compound & space group & case & functional & remark & result \\
\hline
thiophene adsorbed on α-cristobalite SiO2(101) with 4.9 single silanols per nm² & - & non-dissociative adsorption, θ = 0.61 nm⁻² & r²SCAN+rVV10 & this method missed its lab check & adsorption energy E_ads (negative = exothermic) -0.55 eV \\
amorphous In-Ga-Zn-O (In:Ga:Zn = 4:2:3) & - & O atom (neighbours In at 2.11 Å (which has 5 O), In at 2.14 Å (6 O), In at 2.18 Å (5 O); 2.56 Å from the defect) at an O vacancy (charge +2; the missing O was bonded to 1 In, 2 Ga and 1 Zn; nearest metals In at 2.2 Å, Ga at 2.2 Å, Ga at 2.4 Å, Zn at 3.1 Å and Ga at 3.2 Å) & r²SCAN & not checked against measurements; a learned potential made the glass; the structure isn't a minimum in HSE06; without the cell's charged background, about 0.2 eV higher per unit of positive charge; with the core hole its sign may differ & initial-state O 1s core-level shift (CLS) from the mean O binding energy in the defect-free film 0.31 eV; initial-state O 1s core-level binding energy shift relative to the same atom in the defect-free structure 0.68 eV \\
bare wurtzite ZnO(10-10) & - & reaction Zn* + 2 H(Me2amd)(g) → Zn vacancy holding 2 H + Zn(Me2amd)2(g) (Me2amd = N,N'-dimethylacetamidinate) at a top Zn atom (originally bonded to 3 O), 1.34 nm² cell & ωB97M-V//r²SCAN+rVV10 & r2SCAN+rVV10 missed its lab check on which materials etch & overall reaction energy per removed atom 0.10 eV \\
Au substituting for Si at the Σ19 (331)[1-10] symmetric tilt grain boundary in diamond-cubic Si & - & most stable site, charge 0, one solute atom per 0.97 nm² & r²SCAN & - & solute-to-nearest-Si distance for the Au solute 2.43 Å; atoms-in-molecules (AIM) charge of the Au solute atom -1.03 e; Hirshfeld magnetic moment of the Au solute 0.04 μB; Voronoi atomic volume of segregated Au 23.4 Å^3 \\
amorphous In-Ga-Zn-O (In:Ga:Zn = 1:1:2) & - & O atom (bonded to 1 Ga and 3 Zn; 3.40 Å from the defect) at interstitial H (charge +1; as a hydroxyl; nearest metals Ga at 2.5 Å, Zn at 2.6 Å, Zn at 2.6 Å, Ga at 2.7 Å and In at 2.7 Å) & LAK on r²SCAN geometries & such values missed their lab check; a learned potential made the glass & electric quadrupole coupling constant C_Q of the O-17 nucleus -4.39 MHz \\
Li–Zr pair (neutral atoms, isolated) & - & lowest-lying state found, measured from the free-atom dissociation limit & scalar-relativistic r²SCAN & not checked against measurements & interatomic potential at 0.35 Å 768.2 eV; interatomic potential at 0.4 Å 554.5 eV; interatomic potential at 0.45 Å 405.3 eV; interatomic potential at 0.5 Å 301.2 eV \\
rutile TiO2 with 1 Be for Ti and 1 W for Ti in 8 formula units & - & lowest arrangement found, stress-free, space group P1, the ideal rutile cell's axes a ≤ b, single domain at 0 K and fixed strain & LDA & the same calculation in r2SCAN+rVV10 missed its lab check; the rutile cell is partly reconstructed; the cell is polar, so this may be a frozen ferroelectric's response; undoped rutile TiO2 comes out much too soft & mean static dielectric constant ε_0 59.3; static dielectric constant along a 60.1; static κ along the b axis 73.1; c-axis static dielectric constant 44.5 \\
TiN & Fm-3m & Si migration by the vacancy mechanism, on Ti's site, paired with a vacancy of Ti & r²SCAN & - & Q_Bader(Si), lowest-energy state 3.08 e; local magnetic moment on Si in the most stable configuration 0.0 μB; defect relaxation volume in the ground state -5.7 Å^3; shortest Si-N distance in the lowest-energy state 1.85 Å \\
hexafluoroacetylacetone (enol) adsorbed on bare β-Ga2O3(010) & - & coverage 0.73 per nm², reacted: split into C5HO2F6 (on Ga and O) and H (on O), 1 O-H bond opened & HSE06-D3//r²SCAN+rVV10 & not checked against measurements; the surface is metastable, as it has a lower form; other products may be lower & reactive adsorption energy from the gas (negative if exothermic) -3.16 eV \\
metathesis reaction VOCl3 + AlH3 → VH(O)Cl2 + AlH2Cl in the gas phase & - & - & r²SCAN-D4//ωB97X-D3(BJ) & not checked against measurements; the saddle lies below the separated products & enthalpy of activation at 298 K (singlet pathway, from separated reactants) -54.5 kJ/mol \\
SiH2Cl2 adsorbed on the Cl-precovered Si-terminated C54-TiSi2(111) surface (10.3 Cl/nm²) & - & in-plane cell area 1.36 nm² & rev-vdW-DF2 & the surface itself rearranges; the layer rearranges into a lower form than its reference; an adsorbed state may be short-lived; the layer has a lower arrangement that the search missed; may include a further rebuilding of the surface & net atoms-in-molecules (AIM) charge of the adsorbate 0.00 e; change in work function due to adsorption -0.05 eV; highest harmonic wavenumber of the adsorbate 2217 1/cm \\
INT2 for Si–Ge bond cleavage in SiH2(OH)-GeH3 (SiGe cluster model) by aqueous OH⁻ & - & 3 further explicit waters, etchant at 1 mol/L, associative path; at this point: with the bond broken and a new group on the center & ωB97M-V/SMD//B3LYP-D4 & - & IAO partial charge of the central Si 1.38 e; IAO charge on the leaving Ge -0.38 e \\
MgO & Fm-3m & V on Mg's site, neutral, 3 unpaired electrons, 1e20 defects/cm³, 300 K, relaxation-time approximation & PBEsol (partly with r²SCAN force constants) + T-matrix and Boltzmann transport & the same calculation in r2SCAN missed its lab check; leaves out scattering by the defect's spin or reorientation & phonon frequency at 50% cumulative lattice thermal conductivity 6.1 THz; phonon mean free path ℓ at which the normalised accumulated κ is 50% 32 nm \\
interstitial H near the interface of pseudomorphic Ge on Si(001) & - & 2.7 Å into the Si from interface 1, bonded to 1 Ge + 1 Si at charge +1, bonded to 1 Si at charge -1 & HSE06 & one site in one model; a metastable level; its depth differs with its charge; this method missed its lab check; includes rebonding & unrelaxed charge transition level (+1 → 0, initial-state geometry) with respect to the valence band top of Ge 0.16 eV; ionic relaxation energy in charge state 0 after a vertical transition from charge state +1 0.12 eV; unrelaxed charge transition level (0 → +1, initial-state geometry) with respect to the valence band top of Ge -0.03 eV; ionic relaxation energy in charge state +1 after a vertical transition from charge state 0 0.08 eV; configuration-coordinate difference ΔQ between the +1 and 0 charge states 7.4 amu^½ Å \\
gas-phase reaction Mo(CO)5 + Si(OH)(NH2)3 → MoH(OSi(NH2)3)(CO)5 & - & second reactant: a molecular model of a silanol on nitride; surface modeled: silicon nitride & ωB97X-D3(BJ) & the product's new H bridges the metal and a ligand's carbon & q_Hirshfeld(Mo) in the product 0.35 e \\
Zn-doped Σ5 (001) twist grain boundary in fcc Rh & - & on the Rh site under the strongest compression, 1 solute/0.72 nm² & r²SCAN & this method missed its lab check & energy of the segregated solute minus that of the solute on a substitutional site in bulk Rh -0.08 eV \\